DFT results

scalar-relativistic r2SCAN gives an isolated pair of neutral C and Pb atoms (lowest electronic state found, relative to the separate atoms) (remark: not checked against measurements; lacks spin-orbit coupling, which matters here) an interaction energy (0.8 Å apart) of 158.7 eV, an interaction energy (0.9 Å apart) of 97.45 eV, an interaction energy (1 Å apart) of 60.58 eV, an interaction energy (1.1 Å apart) of 37.53 eV, an interaction energy (1.2 Å apart) of 22.76 eV and an interaction energy (1.3 Å apart) of 13.22 eV.

scalar-relativistic CCSD(T) gives the Br + Rh system (two neutral atoms in free space) (lowest electronic state found, relative to the separate atoms) (remark: not checked against measurements) an interaction energy (1 Å apart) of 178.8 eV, an interaction energy (1.1 Å apart) of 110.5 eV, an interaction energy (1.2 Å apart) of 68.17 eV, an interaction energy (1.3 Å apart) of 41.88 eV, an interaction energy (1.4 Å apart) of 25.33 eV and an interaction energy (1.5 Å apart) of 14.77 eV.

scalar-relativistic r2SCAN predicts that the H + In system (two neutral atoms in free space) (lowest electronic state found, relative to the separate atoms) (remark: not checked against measurements) has an interaction energy (0.05 Å apart) of 9180.9 eV, an interaction energy (0.07 Å apart) of 5733.3 eV, an interaction energy (0.1 Å apart) of 3333.0 eV, an interaction energy (0.125 Å apart) of 2302.8 eV, an interaction energy (0.15 Å apart) of 1675.1 eV and an interaction energy (0.2 Å apart) of 993.4 eV.

scalar-relativistic ωB97M-V gives an isolated pair of neutral Ne and Ti atoms (lowest electronic state found, relative to the separate atoms) (remark: not checked against measurements) an interaction energy (0.4 Å apart) of 985.0 eV, an interaction energy (0.45 Å apart) of 714.5 eV, an interaction energy (0.5 Å apart) of 516.6 eV, an interaction energy (0.6 Å apart) of 282.0 eV, an interaction energy (0.7 Å apart) of 165.7 eV and an interaction energy (0.8 Å apart) of 104.3 eV.

scalar-relativistic LDA predicts that the Al + Ge system (two neutral atoms in free space) (lowest electronic state found, relative to the separate atoms) (remark: not checked against measurements) has an interaction energy (0.2 Å apart) of 7939.4 eV, an interaction energy (0.25 Å apart) of 4982.8 eV, an interaction energy (0.3 Å apart) of 3256.6 eV, an interaction energy (0.35 Å apart) of 2199.9 eV, an interaction energy (0.4 Å apart) of 1533.8 eV and an interaction energy (0.45 Å apart) of 1105.6 eV.

scalar-relativistic LDA predicts that the Si + Re system (two neutral atoms in free space) (lowest electronic state found, relative to the separate atoms) (remark: not checked against measurements; lacks spin-orbit coupling, which matters here) has an interaction energy (1.5 Å apart) of 8.314 eV, an interaction energy (1.6 Å apart) of 3.188 eV, an interaction energy (1.8 Å apart) of -2.412 eV and an interaction energy (2 Å apart) of -4.439 eV.

scalar-relativistic Hartree-Fock predicts that the W + Bi system (two neutral atoms in free space) (lowest electronic state found, relative to the separate atoms) (remark: not checked against measurements; lacks spin-orbit coupling, which matters here) has an interaction energy (2 Å apart) of 6.842 eV, an interaction energy (2.2 Å apart) of 2.590 eV and an interaction energy (2.4 Å apart) of 0.676 eV.

scalar-relativistic MP2 predicts that the Mg + Pt system (two neutral atoms in free space) (lowest electronic state found, relative to the separate atoms) (remark: not checked against measurements; lacks spin-orbit coupling, which matters here) has an interaction energy (0.9 Å apart) of 175.0 eV, an interaction energy (1 Å apart) of 111.3 eV, an interaction energy (1.1 Å apart) of 70.92 eV, an interaction energy (1.2 Å apart) of 44.90 eV, an interaction energy (1.3 Å apart) of 28.30 eV and an interaction energy (1.5 Å apart) of 10.17 eV.

scalar-relativistic r2SCAN predicts that an isolated pair of neutral Ne and Hg atoms (lowest electronic state found, relative to the separate atoms) (remark: not checked against measurements) has an interaction energy (0.25 Å apart) of 7691.1 eV, an interaction energy (0.3 Å apart) of 4935.6 eV, an interaction energy (0.35 Å apart) of 3324.5 eV, an interaction energy (0.4 Å apart) of 2330.5 eV, an interaction energy (0.45 Å apart) of 1676.2 eV and an interaction energy (0.5 Å apart) of 1225.4 eV.

scalar-relativistic r2SCAN predicts that the Sr + Sb system (two neutral atoms in free space) (lowest electronic state found, relative to the separate atoms) (remark: not checked against measurements) has an interaction energy (0.3 Å apart) of 11333.7 eV, an interaction energy (0.35 Å apart) of 7776.1 eV, an interaction energy (0.4 Å apart) of 5382.2 eV, an interaction energy (0.45 Å apart) of 3820.4 eV, an interaction energy (0.5 Å apart) of 2809.2 eV and an interaction energy (0.6 Å apart) of 1629.9 eV.

scalar-relativistic Hartree-Fock predicts that the Tc + Ag system (two neutral atoms in free space) (lowest electronic state found, relative to the separate atoms) (remark: not checked against measurements) has an interaction energy (0.8 Å apart) of 568.0 eV, an interaction energy (0.9 Å apart) of 338.9 eV, an interaction energy (1 Å apart) of 209.4 eV, an interaction energy (1.1 Å apart) of 133.7 eV, an interaction energy (1.2 Å apart) of 87.77 eV and an interaction energy (1.3 Å apart) of 59.17 eV.

scalar-relativistic CCSD(T) gives the Al + Mn system (two neutral atoms in free space) (lowest electronic state found, relative to the separate atoms) (remark: not checked against measurements; less sure, as one determinant describes the pair poorly) an interaction energy (0.8 Å apart) of 159.6 eV and an interaction energy (1.1 Å apart) of 39.73 eV.

scalar-relativistic r2SCAN predicts that the Ge + Os system (two neutral atoms in free space) (lowest electronic state found, relative to the separate atoms) (remark: not checked against measurements) has an interaction energy (0.8 Å apart) of 482.0 eV and an interaction energy (0.9 Å apart) of 292.4 eV.

scalar-relativistic r2SCAN predicts that an isolated neutral Sc–Sc atom pair (lowest electronic state found, relative to the separate atoms) (remark: not checked against measurements) has an interaction energy (1.1 Å apart) of 50.58 eV, an interaction energy (1.2 Å apart) of 33.04 eV, an interaction energy (1.3 Å apart) of 21.28 eV, an interaction energy (1.4 Å apart) of 13.36 eV, an interaction energy (1.5 Å apart) of 8.117 eV and an interaction energy (1.6 Å apart) of 4.642 eV.

scalar-relativistic ωB97M-V gives an isolated pair of neutral Mg and Ca atoms (lowest electronic state found, relative to the separate atoms) (remark: not checked against measurements) an interaction energy (1.5 Å apart) of 13.85 eV, an interaction energy (1.6 Å apart) of 10.63 eV, an interaction energy (1.8 Å apart) of 6.870 eV, an interaction energy (2 Å apart) of 4.843 eV, an interaction energy (2.2 Å apart) of 3.338 eV and an interaction energy (2.4 Å apart) of 2.278 eV.

scalar-relativistic MP2 predicts that the Ca + Mn system (two neutral atoms in free space) (lowest electronic state found, relative to the separate atoms) (remark: not checked against measurements; far from CCSD(T), as second order isn't enough) has an interaction energy (1.2 Å apart) of 24.34 eV, an interaction energy (1.3 Å apart) of 15.03 eV, an interaction energy (1.4 Å apart) of 9.717 eV and an interaction energy (1.5 Å apart) of 6.857 eV.